compound, system, functional, remark, "top of the proposed energy profile, with the gas-phase reactant as the zero of energy [eV]"
the reaction AlH(CH3)2* → Al(CH3)2* + H* on Al-terminated γ-TiAl(110) precovered with 3.7 CH3CH(CH3)O per nm², 1.37 nm² cell, rev-vdW-DF2, "this method missed its lab check on clean surfaces' barriers; the layer rearranges into a higher form than its reference, and a lower one may exist; the search may have missed a lower arrangement of the layer; the barrier may be far too high, as the top wasn't joined to the reactant; any barrier to entering the layer is left out; no saddle, as the path falls straight to the products; further bonds break past the saddle", -0.86
the reaction SiH2Cl2* → SiHCl2* + H* on Si-terminated NbSi2(10-12) precovered with 9.1 Cl per nm², 1.53 nm² cell, r2SCAN+rVV10//rev-vdW-DF2, "the same calculation in rev-vdW-DF2 missed its lab check on clean surfaces' barriers; the layer has a lower arrangement that the search missed; the surface itself rearranges; counts from the reactant's rearranged layer; the top may be too high, as its layer is in a higher form than the reactant's; the search may have missed a lower arrangement of the layer; may include a further rebuilding of the surface; the barrier may be far too high, as the top wasn't joined to the reactant; any barrier to entering the layer is left out; no saddle, as the path falls straight to the products", 1.21
Zn(C2H5)Cl* → Zn(C2H5)* + Cl* on Co(0001), -, optB88-vdW//rev-vdW-DF2, "the same calculation in rev-vdW-DF2 missed its lab check; no saddle, as the path falls straight to the products; a reactant or product has no intact minimum", -1.08
the reaction IrCl3* → IrCl2* + Cl* on Si-terminated IrSi(011) (axes b < a < c) precovered with 12.7 H per nm², 1.57 nm² cell, RPBE//rev-vdW-DF2, "the barrier may be too high, as the path starts above the reactants' lowest state; no saddle, and the path may rise further", -1.65
O3* → O2* + O* on Ir(100), -, rev-vdW-DF2, "this method missed its lab check; it probably has a faster way to split; no saddle, as the path falls straight to the products; a reactant or product has no intact minimum", -3.01
the reaction AlCl3* → AlCl2* + Cl* on Al-terminated Al3Ta(110) precovered with 8.6 Cl per nm², 1.4 nm² cell, r2SCAN+rVV10//rev-vdW-DF2, "the same calculation in rev-vdW-DF2 missed its lab check on clean surfaces' barriers; the layer has a lower arrangement that the search missed; the barrier may be far too high, as the path may not begin at the reactant's lowest pose; the surface itself rearranges; may include a further rebuilding of the surface; no saddle, and the path may rise further", 0.96
the reaction SiCl4* → SiCl3* + Cl* on Si-terminated C54-TiSi2(111) precovered with 17.6 Ti per nm², 1.36 nm² cell, r2SCAN+rVV10//rev-vdW-DF2, "the same calculation in rev-vdW-DF2 missed its lab check on clean surfaces' barriers; may include the slab's own magnetism; no saddle, as the path falls straight to the products; a reactant or product has no intact minimum; further bonds break past the saddle", -0.58
the reaction SiH2I2* → SiHI2* + H* on Si-terminated TaSi2(10-12) precovered with 7.9 Br per nm², 1.53 nm² cell, RPBE//rev-vdW-DF2, "the layer has a lower arrangement that the search missed; the surface itself rearranges; the layer rearranges into a higher form than its reference, and a lower one may exist; may include a further rebuilding of the surface; the barrier may be far too high, as the top wasn't joined to the reactant; no saddle, as the path falls straight to the products", 3.67
the reaction AlH3(N(CH3)3)* → AlH3* + N(CH3)3* on Al-terminated θ-CuAl2(001) precovered with 6.2 I per nm², 1.46 nm² cell, r2SCAN+rVV10//rev-vdW-DF2, "the same calculation in rev-vdW-DF2 missed its lab check on clean surfaces' barriers; the surface itself rearranges; any barrier to entering the layer is left out; no saddle, and the path may rise further", -0.43
Ru(dmbd)(CO)3(ads) → Ru(CO)3(ads) + dmbd(ads) on Ru(0001) bearing 3.8 CO per square nanometre, "1.59 nm² cell, dmbd: 2,3-dimethylbutadiene", rev-vdW-DF2, "this method missed its lab check on clean surfaces' barriers; the barrier may be far too high, as the top wasn't joined to the reactant; no saddle, as the path falls straight to the products", -3.21
dissociation of adsorbed I2 into 2 I adatoms on the Al-terminated Ni2Al3(10-11) surface, -, r2SCAN+rVV10//rev-vdW-DF2, "the same calculation in rev-vdW-DF2 missed its lab check; no saddle, as the path falls straight to the products; a reactant or product has no intact minimum", -1.82
reaction Ru(dmbd)(CO)3* → Ru(CO)3* + dmbd* on Al-terminated RuAl(100) precovered with 22.3 Ru per nm², "1.61 nm² cell, dmbd: 2,3-dimethylbutadiene", r2SCAN+rVV10//rev-vdW-DF2, "the same calculation in rev-vdW-DF2 missed its lab check on clean surfaces' barriers; the surface itself rearranges; may include the slab's own magnetism; the layer rearranges into a higher form than its reference, and a lower one may exist; the search may have missed a lower arrangement of the layer; no saddle was found on the path", -5.29
SiH3Cl* dissociation into SiH3* and Cl* on the Si-terminated (112) surface of tetragonal WSi2 with 18.5 preadsorbed W atoms per nm², lateral cell area: 1.24 nm², rev-vdW-DF2, "this method missed its lab check on clean surfaces' barriers; the layer is metastable; no saddle, as the path falls straight to the products; a reactant or product has no intact minimum", -3.30
elementary step Mo((CH3)3CN)2Cl2* → Mo((CH3)3CN)Cl2* + (CH3)3CN* on an Zn-precovered (14.3 nm⁻²) Mo(110) slab, lateral cell area: 1.75 nm², optB88-vdW//rev-vdW-DF2, "the same calculation in rev-vdW-DF2 missed its lab check on clean surfaces' barriers; the barrier may be far too high, as the top wasn't joined to the reactant; no saddle, as the path falls straight to the products", -0.49
Si3H8* dissociation to SiH3SiH2* and SiH3* on the Si-terminated Mo3Si(110) surface at a precoverage of 17.0 O nm⁻², lateral cell area: 1.35 nm², RPBE//rev-vdW-DF2, "the layer has a lower arrangement that the search missed; the surface itself rearranges; the program warned about an electronic state; counts from the reactant's rearranged layer; the top may be too high, as its layer is in a higher form than the reactant's; the search may have missed a lower arrangement of the layer; may include a further rebuilding of the surface; no saddle, and the path may rise further", 3.59
the reaction O2* → 2 O* on Al-terminated D023-ZrAl3(110), -, r2SCAN+rVV10//rev-vdW-DF2, "the same calculation in rev-vdW-DF2 missed its lab check; it probably has a faster way to split; no saddle, as the path falls straight to the products; a reactant or product has no intact minimum", -3.20